Computed values

formula	space group	case	method	result
RuCoAl	Cmcm	-1.6% equibiaxial strain in (001)	GGA-PBEsol	net spin moment 0.60 Bohr magnetons per atom
BAl4As5	I-4	-	r²SCAN	formation energy per atom -0.45 eV/atom